{"formula": "breaking of the silicon-silicon bond in SiF3-SiH2SiH3 (a molecular model of silicon) by the F⁻ ion in water", "case": "3 additional explicit H₂O, etchant at 1 mol L⁻¹, associative reaction path", "xc": "DLPNO-CCSD(T)/CBS//B3LYP-D4 plus ωB97M-V/SMD solvation", "remark": "this method missed its lab check", "relative free energy of the product complex (PC) at 25 °C, with the sum of the isolated reactants set to zero [kJ/mol]": -126.6}
{"formula": "aqueous cleavage of the Si-B bond of SiF3-BH3⁻ (a cluster model of boron-doped silicon) by water", "case": "neat H₂O, associative path, 3 added explicit H₂O", "xc": "ωB97M-V/C-PCM//B3LYP-D4", "remark": "this method missed its lab check", "relative free energy of the product complex (PC) at 25 °C, with the sum of the isolated reactants set to zero [kJ/mol]": -27.0}
{"formula": "acidic Si–O hydrolysis (cluster: Si(OH)2F-OSi(OH)3, model for: SiO2, etchant: aq. H3O⁺)", "case": "6 additional explicit H₂O, etchant at 1 mol L⁻¹, associative reaction path", "xc": "ωB97M-V/SMD//B3LYP-D4", "remark": "this method missed its lab check; probably too high, as the hydronium must stay beside the bond", "relative free energy of the product complex (PC) at 25 °C, with the sum of the isolated reactants set to zero [kJ/mol]": 28.1}
{"formula": "aqueous reaction Hf(OSiH3)2(OH)-OSiH3 + HF (Hf–O cleavage, Hf silicate cluster model)", "case": "3 additional explicit H₂O, etchant at 1 mol L⁻¹, path starting with binding of the new group at the metal center", "xc": "ωB97M-V/C-PCM//B3LYP-D4", "remark": "this method missed its lab check; includes the metal's uptake of water; the metal may hold too few waters; forms with a further bridge, which can be much lower, were left out", "relative free energy of the product complex (PC) at 25 °C, with the sum of the isolated reactants set to zero [kJ/mol]": -88.1}
{"formula": "Si-N bond breaking by H3PO4(aq) in SiCN modeled as a SiF3-N(CH3)2 cluster", "case": "3 additional explicit H₂O, etchant at 1 mol L⁻¹, associative reaction path", "xc": "PBE0-D3(BJ)/SMD//B3LYP-D4", "remark": "this method missed its lab check", "relative free energy of the product complex (PC) at 25 °C, with the sum of the isolated reactants set to zero [kJ/mol]": -99.3}
{"formula": "hafnium–oxygen bond rupture by H2O2 in water, with the oxygen–oxygen bond preserved, for the Hf(OSiH3)2(OH)–OSiH3 cluster representing hafnium silicate", "case": "3 additional explicit H₂O, etchant at 1 mol L⁻¹, path starting with binding of the new group at the metal center", "xc": "ωB97M-V/C-PCM//B3LYP-D4", "remark": "this method missed its lab check; includes the metal's uptake of water; the metal may hold too few waters; forms with a further bridge, which can be much lower, were left out", "relative free energy of the product complex (PC) at 25 °C, with the sum of the isolated reactants set to zero [kJ/mol]": -37.1}